1. beta-Ga2O3 (space group C2/m, No. 12), (Hf_Ga–Li_Ga) defect complex, charge 0, spin 1/2, on the Ga site with 6 O at a mean 2.00 Å and the Ga site with 6 O at a mean 2.00 Å, about C1 symmetry, nucleus: Ga with 4 O at 1.80 to 1.88 Å, 3.3 Å from the atom with the most spin: DD-PBE0 on HSE06 geometries CQ(⁶⁹Ga) 20.1 MHz, net spin within the atom's Voronoi cell -0.002 electrons
2. wurtzite GaN (space group P63mc), Mn on Ga's site next to interstitial Li, charge 0, spin 5/2, about Cs symmetry, nucleus: Ga with 4 N at 1.93 to 1.96 Å, 3.14 Å from the atom with the most spin, mean of 2 alike: HSE06 CQ(⁶⁹Ga) -5.43 MHz, η 0.16, net spin within the atom's Voronoi cell 0.006 electrons, Ns↑ − Ns↓ in the atom's PAW sphere 0.002 electrons, l = 1 component of the spin population in the atom's PAW sphere 0.001 electrons, Nd↑ − Nd↓ in the atom's PAW sphere 0.002 electrons